Simulation summary

trigonal RbTlInCl6 [P312, #149]; r²SCAN+rVV10; total magnetic moment per atom: 0.00 μB/atom
SrLaPd2Sb2 [P-3m1]; r²SCAN+rVV10; La NQCC (absolute value): 3.50 MHz; highest nuclear quadrupole resonance frequency of lanthanum: 0.749 MHz; principal component of the electric field gradient at the palladium site: 7.77 ×10²¹ V/m²; Pd quadrupolar asymmetry parameter η_Q: 0.00; Pd NQCC (absolute value): 124 MHz; highest nuclear quadrupole resonance frequency of palladium: 37.2 MHz
monoclinic Ca2PtInO6 [P21/c, #14]; r²SCAN; magnetic moment at the Pt site: 0.28 μ_B
rhombohedral KCd2Zn2P3 [R-3m, #166]; r²SCAN; hole eff. mass (ab plane): 0.41 m₀; m_h* (∥ c): 36 m₀
K4PoSe [P4/mmm]; r²SCAN shifted to the HSE06 gap + SOC; computed absorption onset relative to the band gap: 0.22 eV; direct optical absorption onset E_onset at 10 μm⁻¹: 3.09 eV; 589 nm absorption coefficient due to k-conserving transitions: 1.0 per μm; theoretical maximum power conversion efficiency of a 0.5 μm thick solar cell from direct absorption: 19.9 %
ScGaTe3 [Pnma]; r²SCAN + SOC; spin splitting of the valence band: 0.00 meV; coefficient α of the SOC-induced valence-band spin splitting: 0.00 eV Å; CB spin splitting: 0.00 meV; conduction band spin splitting parameter α_c: 0.00 eV Å
monoclinic C8H10CdClN5O2S2 [P21, #4]; r²SCAN+rVV10; electron effective mass along a: 0.93 m₀; electron effective mass along the b axis: 2.0 m₀; effective electron mass along c*: 13 m₀
monoclinic HgGaAlTe2Se2 [C2, #5]; r²SCAN+rVV10; average Bader volume of Hg: 27.6 Å³; average Bader volume of Ga: 16.4 Å³; average Bader volume of Al: 7.4 Å³; average Bader volume of Te: 40.5 Å³; average Bader volume of Se: 34.6 Å³
triclinic C8H10Cl3PTi [P-1, #2]; r²SCAN+rVV10 shifted to the HSE06 gap; direct optical absorption onset E_onset at 1 μm⁻¹: 3.18 eV; computed absorption onset relative to the band gap: 0.02 eV; direct optical absorption onset E_onset at 10 μm⁻¹: 3.62 eV; 589 nm absorption coefficient due to k-conserving transitions: 0.00 per μm; theoretical maximum power conversion efficiency of a 0.5 μm thick solar cell from direct absorption: 2.9 %
monoclinic Au8Zn2Si [Cm, #8]; r²SCAN; ρλ along the worst axis: 24.0 ×10⁻¹⁶ Ω m²
Ca4YTe5 [I4/mmm]; r²SCAN+rVV10 (remark: metallic, and in good metals electrons carry most of the heat); Pugh ratio (K/G): 1.58; v_l: 4.25 km s⁻¹; speed of sound (transverse waves): 2.49 km s⁻¹; average sound speed v_avg: 2.76 km s⁻¹; characteristic Debye temperature Θ: 261 K; minimal lattice thermal conductivity (k_min): 0.52 W/m-K
monoclinic Sr2In3Al [Cm, #8]; r²SCAN; second-order elastic constant C44: 28.6 GPa; second-order elastic constant C55: 22.2 GPa; second-order elastic constant C66: 31.8 GPa; second-order elastic constant C15: -2.1 GPa; second-order elastic constant C25: 7.8 GPa; second-order elastic constant C35: -0.6 GPa
YMgPtCu [F-43m]; r²SCAN; 4d orbital population per Y atom (occupied states): 2.5; occupied Y 4d band center relative to the Fermi level: -2.63 eV; 5d orbital population per Pt atom (occupied states): 9.2; occupied Pt 5d band center relative to the Fermi level: -3.35 eV; 3d orbital population per Cu atom (occupied states): 9.8; occupied Cu 3d band center relative to the Fermi level: -3.01 eV
monoclinic Pd2AuGa8 [C2/m, #12]; r²SCAN; Im ε_inter at ħω = 0.5 eV: 67; Im ε_inter at ħω = 0.75 eV: 59; Im ε_inter at ħω = 1 eV: 57; Im ε_inter at ħω = 1.25 eV: 58; Im ε_inter at ħω = 1.5 eV: 49; Im ε_inter at ħω = 2 eV: 37
K2Ce2NpS6 [C2/m]; r²SCAN+rVV10; second-order elastic constant C46: 5.6 GPa
monoclinic Co3Ni2Pd [C2/m, #12]; r²SCAN; plasma frequency: 5.65 eV; v_F,rms: 4.18 ×10⁵ m/s; resistivity–mean free path product (ρλ): 9.51 ×10⁻¹⁶ Ω m²; lowest free-carrier plasma energy: 5.45 eV; max. plasma freq.: 5.90 eV; ρλ along the most favorable axis: 8.59 ×10⁻¹⁶ Ω m²
monoclinic HfTiTe4 [P2/m, #10]; r²SCAN+rVV10; compression modulus: 29 GPa
SnO2 [Pbcn]; HSE; computed energy gap: 3.02 eV [experiment: SnO2 (P42/mnm): band gap 3.5 eV (n-type electrode)]
tetragonal Ag9Al2Sn [P4/mmm, #123]; r²SCAN; formation energy: 0.01 eV/atom
tetragonal Zn3BeS4 [I-42m, #121]; r²SCAN; electron effective mass for density of states calculations: 0.25 m₀; conduction band effective density of states N_c at 300 K: 3e+18 cm⁻³; energy separation to the next conduction band: 0.23 eV; effective hole mass: 0.77 m₀; valence band DOS mass: 1.7 m₀; 300 K effective density of valence-band states N_V: 5.6e+19 cm⁻³
orthorhombic Mg2Zn3 [Fdd2, #43]; r²SCAN; g(E_F): 0.32 per eV per atom
rhombohedral InSnBr3 [R-3, #148]; r²SCAN+rVV10 shifted to the HSE06 gap; refractive index n (λ → ∞): 2.29; electronic contribution to the dielectric constant: 5.25; n at 589 nm: 2.46; optical birefringence (λ → ∞): 0.048; Δn at 589 nm: 0.105; Abbe's number: 9.0
BiMo6Se8 [R-3]; r²SCAN; Im ε_inter at ħω = 0.5 eV: 8.0; Im ε_inter at ħω = 0.75 eV: 14; Im ε_inter at ħω = 1 eV: 25; Im ε_inter at ħω = 1.25 eV: 15; Im ε_inter at ħω = 1.5 eV: 12; Im ε_inter at ħω = 2 eV: 10
orthorhombic Eu3Mn2AmO8 [Amm2, #38]; r²SCAN+U; NN Mn–O separation: 1.90 angstrom; NN Am–O separation: 2.26 angstrom; NN Eu–O separation: 2.29 angstrom
MgMn2S4 [Imma]; r²SCAN; a-axis hole effective mass: 0.69 m₀; hole eff. mass (b direction): 0.70 m₀; m_h* (∥ c): 34 m₀
monoclinic K3Ce2AcS6 [C2/m, #12]; r²SCAN+rVV10; total magnetic moment per atom: 0.00 μB/atom
Y11Au4In9 [Cmmm]; r²SCAN; NN Y–Au separation: 2.92 angstrom; NN Au–In separation: 3.11 angstrom; shortest In–In bond length: 3.11 angstrom; NN Y–In separation: 3.22 angstrom
rhombohedral TiGeO3 [R-3, #148]; r²SCAN+U+rVV10; Ge NQCC (absolute value): 65.1 MHz; highest nuclear quadrupole resonance frequency of germanium: 10.8 MHz; principal component of the electric field gradient at the oxygen site: 6.38 ×10²¹ V/m²; O quadrupolar asymmetry parameter η_Q: 0.47; O NQCC (absolute value): 3.95 MHz; highest nuclear quadrupole resonance frequency of oxygen: 1.14 MHz
monoclinic LaY3O6 [C2, #5]; r²SCAN; second-order elastic constant C44: 64.3 GPa; second-order elastic constant C55: 47.8 GPa; second-order elastic constant C66: 65.3 GPa; second-order elastic constant C15: 1.6 GPa; second-order elastic constant C25: 0.9 GPa; second-order elastic constant C35: 1.4 GPa
Mg9Fe3Al8Si12O48 [P1]; HSE; computed min. direct gap: 4.13 eV
tetragonal Fr3MoF8 [I-42m, #121]; r²SCAN+U; V/N: 20.2 Å³ per atom
triclinic ZnMnIn2Br6 [P1, #1]; r²SCAN+U+rVV10; electron effective mass along a direction 4° from [01−1]: 0.77 m₀; CB effective mass m_e* at 11° from the a* direction: 1.5 m₀; electron effective mass along a direction 11° from [011]: 2.1 m₀